DFT results

crystal, space group, system, functional, remark, result, experiment
Pt5S5Se3Te2, "P3m1, No. 156", "neutral selenium on the tellurium site (Se_Te) (site 2 of 2), 45-atom cell", r2SCAN+D3(BJ), -, electronic density of states near the Fermi level (within about 0.4 eV) 0.243 states/eV per atom, -
GaV4SiN2, "P-6m2, No. 187", -, r²SCAN, -, electronic density of states near the Fermi level (within about 0.4 eV) 0.728 states/eV per atom, -
LiEuPSe4, Ama2, -, HSE06, -, electronic density of states near the Fermi level (within about 0.4 eV) 0.037 states/eV per atom; spin polarization near E_F 98.59 %; largest local spin magnetic moment μ_spin 6.936 μ_B, -
La4O, "Pm-3m, No. 221", "fluorine substituting for oxygen (F_O), 25% F", r²SCAN, -, electronic density of states near the Fermi level (within about 0.4 eV) 1.078 states/eV per atom, -
Al3Rh2Ru, "P4/mmm, No. 123", "neutral boron in an interstitial position (B_i), 24-atom cell", r2SCAN+SOC, -, electronic density of states near the Fermi level (within about 0.4 eV) 0.235 states/eV per atom, -
AuPt2Sc3, "P4/mmm, No. 123", "neutral gold on the scandium site (Au_Sc) (8-fold site), 24-atom cell", HISS, -, electronic density of states near the Fermi level (within about 0.4 eV) 0.384 states/eV per atom, -
α-ditantalum carbide, "P-3m1, No. 164", "bismuth substituting for tantalum (Bi_Ta), 1 in 18", HSE06, -, electronic density of states near the Fermi level (within about 0.4 eV) 0.221 states/eV per atom, -
NiIr2La2, "C2/m, No. 12", "platinum substituting for iridium (Pt_Ir), 1 in 12", r²SCAN, -, electronic density of states near the Fermi level (within about 0.4 eV) 0.603 states/eV per atom, -
MoZr4HfN6, "P3m1, No. 156", "lead substituting for zirconium (Pb_Zr) (site 1 of 4), 1 in 16", r²SCAN, -, electronic density of states near the Fermi level (within about 0.4 eV) 0.353 states/eV per atom, -
ScCoSn4, Fmmm, "Fe substituting for Co, 1 in 4", WC, -, electronic density of states near the Fermi level (within about 0.4 eV) 0.582 states/eV per atom; spin polarization near E_F -5.54 %; total magnetic moment per cell 0.848 μ_B; largest local spin magnetic moment μ_spin 1.543 μ_B, -
manganese ditelluride, "Cmcm, No. 63", -, r2SCAN+rVV10, -, electronic density of states near the Fermi level (within about 0.4 eV) 0.269 states/eV per atom; largest local spin magnetic moment μ_spin 3.657 μ_B, "MnTe2 (pyrite, Pa-3): ordered moment = 5 μB (for Mn)"
ZrSc6Se8, "I4/mmm, No. 139", "neutral selenium vacancy (V_Se) (6-fold site), 30-atom cell", SCAN, -, electronic density of states near the Fermi level (within about 0.4 eV) 0.565 states/eV per atom, -
Fe2YO4, "P2/m, No. 10", -, PBEsol, -, electronic density of states near the Fermi level (within about 0.4 eV) 0.451 states/eV per atom; largest local spin magnetic moment μ_spin 3.392 μ_B, -
Zn3MgCa2, "R-3m, No. 166", "gallium substituting for zinc (Ga_Zn), 1 in 12", r²SCAN, -, electronic density of states near the Fermi level (within about 0.4 eV) 0.532 states/eV per atom, -
TaSnSSe3, P3m1, -, r2SCAN+rVV10, -, electronic density of states near the Fermi level (within about 0.4 eV) 0.315 states/eV per atom, -
InZr3, "I4/mmm, No. 139", "tantalum substituting for zirconium (Ta_Zr) (site 1 of 2), 1 in 27", HSE06, -, electronic density of states near the Fermi level (within about 0.4 eV) 0.703 states/eV per atom, -
Al2Cu2PtRhTi2, "P-4m2, No. 115", -, HSEsol, -, electronic density of states near the Fermi level (within about 0.4 eV) 0.427 states/eV per atom, -
AuBa2, "I4/mmm, No. 139", "calcium substituting for barium (Ca_Ba), 1 in 18", HSE06, -, electronic density of states near the Fermi level (within about 0.4 eV) 0.797 states/eV per atom, -
Mo5WN6, "R32, No. 155", "neutral tungsten vacancy (V_W), 48-atom cell", LDA, -, electronic density of states near the Fermi level (within about 0.4 eV) 0.499 states/eV per atom, -
Hf4CuSi, P4/mcc, -, r²SCAN, -, electronic density of states near the Fermi level (within about 0.4 eV) 0.895 states/eV per atom, -
Ba2Pt3Ga, Pmm2, -, r2SCAN+SOC, -, electronic density of states near the Fermi level (within about 0.4 eV) 0.495 states/eV per atom, -
IrTaHf2, "P4/mmm, No. 123", "neutral tantalum on the iridium site (Ta_Ir), 32-atom cell", HSE06, -, electronic density of states near the Fermi level (within about 0.4 eV) 0.728 states/eV per atom, -
GaNi4Fe3, "I4/mmm, No. 139", "neutral gallium on the iron site (Ga_Fe) (next to 4 Ga and 8 Ni), 32-atom cell", N12, -, electronic density of states near the Fermi level (within about 0.4 eV) 0.891 states/eV per atom; spin polarization near E_F -51.04 %; total magnetic moment per cell 33.76 μ_B; largest local spin magnetic moment μ_spin 2.568 μ_B, -
VMo3S3Te5, "P1, No. 1", "neutral tellurium vacancy (Vac_Te) (site 4 of 5), 24-atom cell", HSEsol, "doubtful: the average over energy may be far from the value at the Fermi level itself, and can even change the other way", electronic density of states near the Fermi level (within about 0.4 eV) 0.100 states/eV per atom, -
PtTa, "Pmma, No. 51", "aluminum substituting for platinum (Al_Pt), 1 in 16", r²SCAN, -, electronic density of states near the Fermi level (within about 0.4 eV) 0.695 states/eV per atom, -
W3Nb, "Fm-3m, No. 225", "neutral tungsten vacancy (V_W) (next to 4 Nb and 4 W), 32-atom cell", MS1, -, electronic density of states near the Fermi level (within about 0.4 eV) 0.536 states/eV per atom, -
antiperovskite AlLa3N, -, "germanium substituting for aluminum (Ge_Al), 1 in 8", r²SCAN, -, electronic density of states near the Fermi level (within about 0.4 eV) 0.506 states/eV per atom, -
Co3FeB4, "Pm, No. 6", -, r2SCAN+rVV10, -, electronic density of states near the Fermi level (within about 0.4 eV) 0.450 states/eV per atom; spin polarization near E_F -24.12 %; largest local spin magnetic moment μ_spin 1.717 μ_B, -
Zn4Ag3MgBa2, "P-4m2, No. 115", "neutral zinc self-interstitial (Zn_i), 30-atom cell", PBEsol, -, electronic density of states near the Fermi level (within about 0.4 eV) 0.534 states/eV per atom, -
ZrLaGe, "I4/mmm, No. 139", "neutral lanthanum vacancy (V_La), 30-atom cell", MS0, -, electronic density of states near the Fermi level (within about 0.4 eV) 1.076 states/eV per atom, -
In5Pt11, "P2/m, No. 10", "neutral platinum vacancy (V_Pt) (site 6 of 7), 32-atom cell", WC, -, electronic density of states near the Fermi level (within about 0.4 eV) 0.448 states/eV per atom, -
GaZnPd2Sr, "I-4m2, No. 119", -, r2SCAN+SOC, -, electronic density of states near the Fermi level (within about 0.4 eV) 0.417 states/eV per atom, -